Crystal, Space group, Method, DOS within ~0.4 eV of EF [states/eV per atom], Degree of spin polarisation around EF [%], max. atomic spin moment ms [μB]
Ti5CrC2N4, P1, optPBE-vdW, 0.401, 1.85, 2.000